We ran HSE06+D3 on monoclinic AgAuB₂O₄ (space group C2) and found that its mean atomic volume is 13 Å³ per atom.

We ran PBEsol on GaB2P2Sb (space group P3m1) (remark: doubtful: the gap is so narrow that the bands may be inverted) and found that its CBM effective mass is 0.32 m₀.

When the (100) surface of SrLa2S2F4 (space group I4/mmm) (4.0 Å film) is calculated with MS0, the E$_{vac}$ − E$_{VBM}$ is 5.8 eV.

When As incorporated on the Cd sublattice in In$_2$CdO$_4$ (space group I4$_1$/amd, #141) (1 out of 4) is calculated with LDA (remark: doubtful: it includes the strain energy of another functional's geometry), the ΔE$_{sub}$ is 2.0 eV.

When Al$_2$Ta$_2$Hf (space group P4/mbm, #127) is calculated with MACE-MPA-0 (machine-learned potential), the mean atomic volume is 18 Å³ per atom.

When Tl3AsSeS2 (space group Cm) is calculated with PBEsol, the ΔE$_f$ is -0.3 eV/atom.

When Zn incorporated on the Ni sublattice in Ga$_4$CuNi (space group Fmmm, #69) (1 out of 4) is calculated with PBEsol, the N(E) within ~0.4 eV of E$_F$ is 0.397 states/eV per atom.

We ran HSEsol on InAuNiRh (space group F$\bar{4}$3m, #216) and found that its N(E) within ~0.4 eV of E$_F$ is 0.273 states/eV per atom.

When the (11-20) surface of Li2SrSe2 (space group P-3m1) (8.6 Å film) is calculated with SG4, the E$_{surf}$ is 0.6 J/m^2.

We ran PBEsol on Hg$_5$Se$_3$Te$_2$ (space group Imm2, #44) and found that its VRH shear modulus G is 13.91 GPa, its VRH Young's modulus is 37.96 GPa, its Voigt-Reuss-Hill Poisson ratio ν$_{VRH}$ is 0.364, its longitudinal acoustic velocity (polycrystalline average) is 2.853 km s⁻¹, its v$_t$ (polycrystal) is 1.318 km s⁻¹ and its Debye temperature derived from elastic moduli is 140.7 K.

When Sc5CSe4 (space group I4/m) is calculated with HSE06, the N(E) within ~0.4 eV of E$_F$ is 0.391 states/eV per atom.

When Ti incorporated on the Sc sublattice (next to 1 Pd, 4 Rh and 3 Zn) in ZnPdRh$_2$Sc$_4$ (space group R$\bar{3}$m, #166) (1 out of 16) is calculated with HSE06, the N(E) within ~0.4 eV of E$_F$ is 0.463 states/eV per atom.

We ran r2SCAN on a neutral Bi interstitial in CaBi (space group P4/mmm) (32-atom cell) and found that its N(E) within ~0.4 eV of E$_F$ is 0.292 states/eV per atom.

We ran PBEsol on Fe$_3$RuTi$_4$ (space group P4/mmm, #123) and found that its B$_0$ is 215 GPa.

We ran HISS on NpBr$_3$ (space group P6$_3$/m, #176) and found that its magnetic moment is 1.0 μ_B/atom.

When Au$_3$Rb$_2$CsSb$_2$ (space group C2/m, #12) is calculated with AM05, the mean atomic volume is 34 Å³ per atom.